Simulation summary

TiMoRe2 (#225) (wavelength: 633, thickness: 10) was studied in PBE, from the optical spectrum, where its intraband plasma energy ħω_p equals 4.02 eV.
Within r2SCAN, from the optical spectrum, CaIn3 (#221) (wavelength: 532, thickness: 10) is found to have an intraband plasma energy ħω_p of 7.37 eV.
ThSbTe (#129) was studied in r2SCAN+D4, from the optical spectrum, where its intraband plasma energy ħω_p equals 4.19 eV.
CaNiGe (#129) was studied in r2SCAN, from the optical spectrum, where its intraband plasma energy ħω_p equals 4.20 eV.